DFT results

Within SevenNet-l3i5 (machine-learned potential), Fe2Ni5 (space group C2/m) is found to have a lowest optical phonon frequency at Γ (imaginary shown as negative) of 118.0 cm⁻¹.
Within DFT (PBE), ordered BaZr0.5Hf0.5O3 (space group P4/mmm) is found to have a volume of 14.9 A^3/atom.
AuCu3-type Bi3La was studied in RPBE, where its D(E) averaged from about 0.2 eV below to about 0.2 eV above E_F equals 0.597 states/eV per atom.
A two-dimensional structure of InNbS3 (biaxial in-plane strain ε = +0.75%) was studied in DFT-LDA (remark: doubtful), where its D(E) averaged from about 0.2 eV below to about 0.2 eV above E_F equals 0.369 states/eV per atom.
Within PBE+D3(BJ), AlB4P5 (space group Fmm2) (remark: doubtful: the gap is so narrow that the bands may be inverted) is found to have a hole effective mass m_h* harmonically averaged over directions of 0.577 m_0.
Within DFT (PBEsol), rutile HfO2 (space group P42/mnm) is found to have a hole effective mass m_h* harmonically averaged over directions of 1.986 m_0.
ordered Hf0.2Ti0.8N (space group I4/m) (-4.5% isotropic strain within the (100) plane) was studied in WC, where its D(E) averaged from about 0.2 eV below to about 0.2 eV above E_F equals 0.397 states/eV per atom.
HfTi2V2N5 (space group R3m) was studied in rev-vdW-DF2, where its D(E) averaged from about 0.2 eV below to about 0.2 eV above E_F equals 0.593 states/eV per atom.